{"compound": "Au2SnBi2", "space_group": "P21/m", "system": "(010) surface, 6.5 Å film", "method": "hybrid DFT (HSE06)", "remark": "doubtful: it includes the strain energy of another functional's geometry", "surface energy [J/m²]": 0.34}
{"compound": "chalcopyrite copper gallium sulfide", "space_group": "I-42d", "system": "gold on the gallium site, 1 out of 8", "method": "DFT (r2SCAN)", "substitution energy [eV]": 2.68}